Simulation summary

With ωB97M-V/SMD//B3LYP-D4, we obtain for the aqueous oxidation of the Ga-P bond of Ga(OH)2(H2O)-PH2 (a cluster model of GaP) by Br2 (3 further explicit waters, etchant at 1 mol/L, multistep oxidation) (remark: this method missed its lab check; in ωB97M-V/SMD it lies below a neighboring minimum, so is no barrier from that side; the vibrations don't confirm a saddle; includes the metal's uptake of water; the metal may hold too few waters) a Gibbs energy of the third transition state relative to the separated reactants (Ga-Br forms and P-Br breaks, 25 °C) of -155.6 kJ/mol.
With r2SCAN-D4//ωB97X-D3(BJ), we obtain for the gas-phase reaction Mo(cyclo[CH2CHCHCHCHCHCH])(CO)2 + SiH3OH → MoH(cyclo[CH2CHCHCHCHCHCH])(OSiH3)(CO)2 (second reactant: a molecular model of a lone silanol, in its smallest model; surface modeled: silica) (remark: not checked against measurements) a 298 K activation enthalpy for the singlet channel measured from the separated-reactant asymptote of -20.7 kJ mol⁻¹.
With r2SCAN+rVV10, we obtain for the reaction H* + H* → H2(g) (recombinative desorption) at the two atoms of one dimer (Si-H and Si-H) on H-covered Si(001)-2×1, with one Sb atom just under the site (2.36 nm² cell) (remark: its electronic state is in doubt) a transition-state interatomic distance of the H–H bond made in the reaction of 1.02 Å, a TS bond length of the shorter of the two Si–H bonds that are cleaved of 1.79 Å, a TS bond length of the longer of the two Si–H bonds that are cleaved of 1.84 Å and a lower bound on the TS imaginary frequency of 1427 cm⁻¹.
With RPBE on r2SCAN+rVV10 geometries, we obtain for one Ni adatom on freestanding perfect 1H-WSe₂ monolayer with the in-plane lattice expanded by 2% biaxially (remark: the same calculation in r2SCAN+rVV10 missed its lab check) an adsorption energy at the most stable site, relative to the isolated atom (positive = bound) of 2.04 eV and an energy at the top of the pass-through barrier, relative to the atom far from the sheet of -0.96 eV.
Calculations on H interstitial in 10:1:1 (In:Ga:Zn) amorphous In-Ga-Zn oxide (mean over samples) with HISS + transition-state theory with r2SCAN prefactors (remark: a learned potential made the glass; the activation energy is too high, to judge by measurements) yield an activation energy for defect diffusion (charge +1, 100–400 °C) of 1.63 eV.
With CCSD(T)//ωB97X-D3(BJ), we obtain for S atom elimination from WO₂S upon gas-phase electron capture to leave the WO₂⁻ anion (remark: not checked against measurements; spin-contaminated) a thermodynamic energy threshold E_thr at 0 K of 2.33 eV.
With r2SCAN+rVV10//rev-vdW-DF2, we obtain for N₂H₄* dissociation to NH₂NH* and H* on the PhEt-covered Ru(0001) surface (1.3 PhEt/nm²) (1.59 nm² cell, PhEt: ethylbenzene) (remark: not checked against measurements) a reaction energy relative to isolated adsorbed species, without coadsorbate interactions of -0.84 eV.
With r2SCAN+rVV10, we obtain for S-covered Ir(111) at a coverage of 3.9 S atoms/nm², starting from the clean surface (0.76 nm² cell) (remark: from a provisional projection) an average back-bond ICOHP to Ir before surface modification (bonds that stay intact, surface Ir that receives 1 added S) of -1.53 eV and a back-bond strength as mean ICOHP after modification, intact Ir–Ir bonds of surface Ir bonded to 1 added S of -1.40 eV.